Q: What does RPBE on r2SCAN geometries give for Ta-site Ge in amorphous Ta₄N (site average) (remark: not checked against measurements; a learned potential made the glass)?
A: The substitutional formation energy referenced to bulk Ge and bulk Ta is 0.54 eV.

Q: What does r2SCAN give for N diffusion along the Σ7 (0001) twist grain boundary in hcp Ru (remark: this method missed its lab check)?
A: The segregation energy referenced to the solute's lowest-energy site in bulk Ru (negative values favor segregation) is -1.50 eV.

Task: estimate the HISS result for interstitial H in amorphous In-Si oxide (In:Si = 14:1) (152-atom sample no. 4, Fermi level at the conduction band minimum, against ½H2) (remark: a learned potential made the glass; not checked against measurements).
Answer: E_form (q = +1, most stable site) -1.00 eV and ΔE_f(q = -1) at the lowest-energy site, with q = -1 limited to the hydride 1.09 eV

Task: estimate the r2SCAN result for Cu substituting for Mo at the coincidence interface of tetragonal MoSi2(110) with β-Si3N4(0001) (substituting on the most open Mo site, one solute atom per 0.53 nm², matched at 3:1 surface cells, rotated by 29.9°, Si3N4 strained by 3.1% and 2.8%) (remark: not checked against measurements; an idealized interface, with no sites tried inside the Si3N4).
Answer: segregation energy relative to a substitutional site in bulk MoSi₂ (negative = favorable segregation) -3.06 eV